Simulation summary

[r2SCAN meta-GGA] Zn₃GaN₃ (Pnma, #62): V/N = 11.5 Å³/atom
[r2SCAN meta-GGA] FeIn₄Si₅ (C2/m, #12): V/N = 20.9 Å³/atom